First-principles data

formula, system, theory, remark, isotropic ¹¹⁵In hyperfine coupling a [MHz], axial ¹¹⁵In hyperfine coupling b (A∥ = a + 2b) [MHz]
bixbyite In2O3, "titanium-nitrogen pair (Ti_In–N_O), charge +3, spin 1/2, on the In site with 6 O at a mean 2.19 Å, about C1 symmetry, nucleus: In with 5 O at 2.10 to 2.16 Å, 3.53 Å from the atom with the most spin", r²SCAN on HSE06 geometries, the isotropic part lacks core polarization, 7.82, 2.42